crystal; case; functional; remark; result
silicon vacancy (V_Si) near the interface of SiO2 with (001)-oriented Si0.75Ge0.25 coherently strained to silicon; 5.0 Å from interface 1 on the Si0.75Ge0.25 side, at a site with 1 Ge and 3 Si nearest neighbours; HSE; "one site in one model; a nearby site is lower; a lower state of another sort isn't counted; not converged with the cell's size; this method missed its lab check"; "vertical charge transition level above the Si0.75Ge0.25 VBM (charge 0 → -1) 0.41 eV; E_relax after vertical transition (0 → -1) 0.17 eV; vertical charge transition level above the Si0.75Ge0.25 VBM (charge -1 → 0) 0.13 eV; E_relax after vertical transition (-1 → 0) 0.12 eV; mass-weighted atomic displacement on charge capture or emission, ΔQ (0/-1) 2.0 amu^½ Å"
a Ge vacancy near the interface of pseudomorphic Si on Si0.75Ge0.25(001); 7.5 Å into the Si0.75Ge0.25 from interface 1, at a site bonded to 2 Ge + 2 Si; HSE; "one site in one model; a nearby site is lower; a lower state of another sort isn't counted; includes a wider rearrangement of the stack; this method missed its lab check; includes rebonding"; "vertical charge transition level above the Si0.75Ge0.25 VBM (charge -1 → -2) 0.96 eV; E_relax after vertical transition (-1 → -2) 0.20 eV; vertical charge transition level above the Si0.75Ge0.25 VBM (charge -2 → -1) 0.45 eV; E_relax after vertical transition (-2 → -1) 0.30 eV; mass-weighted atomic displacement on charge capture or emission, ΔQ (-1/-2) 24.7 amu^½ Å"